Task: estimate the optB88-vdW//rev-vdW-DF2 result for the reaction Al(CH3)2Cl* → Al(CH3)Cl* + CH3* on Al-terminated D023-ZrAl3(110) (remark: this method puts whole depositions too far uphill).
Answer: reaction energy with each species adsorbed separately -0.05 eV

Q: What does r²SCAN+rVV10//rev-vdW-DF2 give for scission of surface-bound Hf(NH₃)I into surface-bound HfI and NH₃ on the Hf/N termination of HfN(100) (remark: this method puts whole depositions too far uphill)?
A: The reaction energy with each species adsorbed separately is 0.10 eV.

Task: estimate the r²SCAN+rVV10//rev-vdW-DF2 result for Rh(CH₂CHCHCH₂)(ads) → Rh(ads) + CH₂CHCHCH₂(ads) on Rh(100) (remark: this method puts whole depositions too far uphill).
Answer: reaction energy with each species adsorbed separately -0.14 eV

Task: estimate the optB88-vdW//rev-vdW-DF2 result for the dissociation of adsorbed CH₃OH into adsorbed CH₃ and adsorbed OH on Ru(0001) bearing 0.6 p-cymene molecules per nm² (1.59 nm² cell, cymene: p-cymene) (remark: not checked against measurements).
Answer: reaction energy with each species adsorbed separately -0.76 eV